Simulation summary

Calculations on HfN2Zr (P-6m2, No. 187) (ordered, space group P-6m2, 50% unlike pairs) with LDA (remark: doubtful: it includes the strain energy of another functional's geometry) yield a total energy minus that of the P-6m2 configuration in which 17% of pairs are unlike of -1.671 meV atom⁻¹.